DFT results

According to r2SCAN+D3(BJ), S4Se2TaW2 in Cm, No. 8 has a density of states N(E) averaged over approximately E_F ± 0.2 eV of 0.315 states/eV per atom. At the DFT-HSE06 level, the AlPdTiZn (110) surface in F-43m, No. 216 (8.7 Å film) shows a density of states N(E) averaged over approximately E_F ± 0.2 eV of 0.256 states/eV per atom. According to r2SCAN+D4+SOC, the La6NS2Se3 (010) surface in C2/m, No. 12 (6.1 Å film) has a density of states N(E) averaged over approximately E_F ± 0.2 eV of 0.514 states/eV per atom. At the GAM level, the Ag3Au2Zn6 (100) surface in C2/m, No. 12 (18.7 Å film) shows a density of states N(E) averaged over approximately E_F ± 0.2 eV of 0.285 states/eV per atom. According to HISS, the AlCaGa2 (001) surface in Pnma, No. 62 (5.6 Å film) has a density of states N(E) averaged over approximately E_F ± 0.2 eV of 0.253 states/eV per atom. According to mBEEF, a film, in (001) orientation, of Ir2Ni (about 12 Å thick ({110} on the underlying cubic axes)) has a density of states N(E) averaged over approximately E_F ± 0.2 eV of 1.336 states/eV per atom. According to GAM, B4TiZr in P6/mmm, No. 191 has a density of states N(E) averaged over approximately E_F ± 0.2 eV of 0.118 states/eV per atom. According to DFT-r2SCAN, the CuLa8Sn2 (010) surface in P-1, No. 2 (19.3 Å film) has a density of states N(E) averaged over approximately E_F ± 0.2 eV of 0.946 states/eV per atom. At the DFT-PBEsol level, Co3Cu in R-3m, No. 166 shows a density of states N(E) averaged over approximately E_F ± 0.2 eV of 0.989 states/eV per atom, an average electron speed at the Fermi level of 3.042 10⁵ m/s, a spin polarization around the Fermi energy of -66.45 %, a shear modulus (VRH average) of 96.30 GPa, a Young's modulus (Voigt–Reuss–Hill average) of 251.8 GPa and a C11 of 388.0 GPa. At the DFT-PBEsol level, the Ba5Bi5Ga2 (110) surface in C2/m, No. 12 (4.5 Å film) shows a density of states N(E) averaged over approximately E_F ± 0.2 eV of 0.321 states/eV per atom. At the DFT-HSE06 level, the half-Heusler NiSbTi (110) surface (12.5 Å film) shows a density of states N(E) averaged over approximately E_F ± 0.2 eV of 0.391 states/eV per atom. At the vdW-DF2 level, a film, in (100) orientation, of AgCa2In (about 10 Å thick ({110} on the underlying cubic axes), with Ba for the outermost Ca) shows a density of states N(E) averaged over approximately E_F ± 0.2 eV of 0.728 states/eV per atom. At the DFT-HSE06 level, the AgAl3Ga2 (010) surface in C2/m, No. 12 (13.0 Å film) shows a density of states N(E) averaged over approximately E_F ± 0.2 eV of 0.311 states/eV per atom. According to DFT (LDA), the In2NTi6 (10-10) surface in P-3m1, No. 164 (10.2 Å film) has a density of states N(E) averaged over approximately E_F ± 0.2 eV of 1.490 states/eV per atom. According to HSEsol, the C5Hf6O (010) surface in C2/m, No. 12 (14.6 Å film) has a density of states N(E) averaged over approximately E_F ± 0.2 eV of 0.222 states/eV per atom. According to DFT-HSE06, the Rh2Y2Zn (010) surface in C2/c, No. 15 (8.0 Å film) has a density of states N(E) averaged over approximately E_F ± 0.2 eV of 0.429 states/eV per atom. According to DFT-r2SCAN, the (100) surface of Y5SiSe5 in C2/m (18.2 Å film) has a density of states N(E) averaged over approximately E_F ± 0.2 eV of 0.299 states/eV per atom. According to r2SCAN+D4, the (110) surface of Au4Cu in I4/mmm (8.1 Å film) has a density of states N(E) averaged over approximately E_F ± 0.2 eV of 0.299 states/eV per atom. According to r2SCAN+SOC, the (10-10) surface of ScTiIr in P-62m (9.4 Å film) has a density of states N(E) averaged over approximately E_F ± 0.2 eV of 1.076 states/eV per atom. According to HSEsol, the (110) surface of Y4ZnAl3 in P4/mmm (10.0 Å film) has a density of states N(E) averaged over approximately E_F ± 0.2 eV of 0.403 states/eV per atom. According to BEEF-vdW, the Ni5Sn (100) surface in Cmmm, No. 65 (5.5 Å film) has a density of states N(E) averaged over approximately E_F ± 0.2 eV of 1.418 states/eV per atom, a spin polarization around the Fermi energy of -54.05 % and a largest atomic spin magnetic moment of 0.418 Bohr magnetons. At the AM05 level, the (110) surface of CoPt2Pd2 in I4/mmm (7.6 Å film) shows a density of states N(E) averaged over approximately E_F ± 0.2 eV of 1.328 states/eV per atom, a spin polarization around the Fermi energy of -27.99 % and a largest atomic spin magnetic moment of 2.065 Bohr magnetons. According to DFT-r2SCAN, the (110) surface of Y3Ru2Zn in P4/mmm (7.2 Å film) has a density of states N(E) averaged over approximately E_F ± 0.2 eV of 0.932 states/eV per atom. At the DFT-PBEsol level, the (100) surface of Co2Zn2Ga in P4/mbm (5.9 Å film) shows a density of states N(E) averaged over approximately E_F ± 0.2 eV of 0.931 states/eV per atom, a spin polarization around the Fermi energy of -57.01 % and a largest atomic spin magnetic moment of 1.287 Bohr magnetons. According to DFT-r2SCAN, AgCu3Ru2 in Amm2, No. 38 has a density of states N(E) averaged over approximately E_F ± 0.2 eV of 1.066 states/eV per atom, a shear modulus (VRH average) of 40.96 GPa, a Young's modulus (Voigt–Reuss–Hill average) of 114.5 GPa, a ν_H of 0.398, a v_L (polycrystal) of 4.831 km s⁻¹ and an isotropic aggregate V_S of 1.989 km s⁻¹. According to vdW-DF-cx, the AsSb3Sc6Se2 (010) surface in C2/m, No. 12 (17.7 Å film) has a density of states N(E) averaged over approximately E_F ± 0.2 eV of 0.428 states/eV per atom. According to DFT-HSE06, the AlGa2Pd4Sc (10-10) surface in R-3m, No. 166 (6.3 Å film) has a density of states N(E) averaged over approximately E_F ± 0.2 eV of 0.382 states/eV per atom. At the DFT-PBEsol level, the As2BaCrCu (100) surface in I-4m2, No. 119 (8.1 Å film) shows a density of states N(E) averaged over approximately E_F ± 0.2 eV of 0.409 states/eV per atom, a spin polarization around the Fermi energy of 92.51 % and a largest atomic spin magnetic moment of 2.959 Bohr magnetons. At the DFT-r2SCAN level, a (110) film of V5Cr3 (about 8 Å thick, with Ti for the outermost Cr) (remark: doubtful) shows a density of states N(E) averaged over approximately E_F ± 0.2 eV of 1.277 states/eV per atom. At the BEEF-vdW level, the AgMo6 (010) surface in Fmmm, No. 69 (4.4 Å film) shows a density of states N(E) averaged over approximately E_F ± 0.2 eV of 0.996 states/eV per atom. According to DFT-r2SCAN, a film, in (001) orientation, of CrEuO3 (about 8 Å thick, with Se for the outermost O) has a density of states N(E) averaged over approximately E_F ± 0.2 eV of 0.575 states/eV per atom, a spin polarization around the Fermi energy of 99.93 % and a largest atomic spin magnetic moment of 6.357 Bohr magnetons. According to DFT-r2SCAN, the Rh5Ta4 (100) surface in I4/mmm, No. 139 (8.4 Å film) has a density of states N(E) averaged over approximately E_F ± 0.2 eV of 0.825 states/eV per atom.